With SevenNet-0+D3(BJ) (machine-learned potential), we obtain for pyrochlore-type indium disilicate a largest normal-mode wavenumber at the simulation cell's Brillouin-zone center of 822.4 cm⁻¹.
Calculations on La2OS2 [P21/c] with MACE-MPA-0 (machine-learned potential) yield an enthalpy of formation of -2.75 eV per atom.